Simulation summary

1. orthorhombic BiMg2O2(PO4) (space group #62): DFT-r2SCAN E_form -2.50 eV/atom
2. LiGaS2 (space group Pna21): DFT-HSE06 E_form -1.16 eV/atom
3. orthorhombic CaPbTi2O6 (space group #38): DFT-r2SCAN E_form -2.98 eV/atom
4. triclinic InSe3 (space group #1): r2SCAN+rVV10 E_form -0.36 eV/atom